First-principles data

According to r2SCAN+U with spin-orbit coupling, MoF3 (R-3c) has a weak moment per magnetic atom of 0.325 μB and a canting angle of 6.49 °.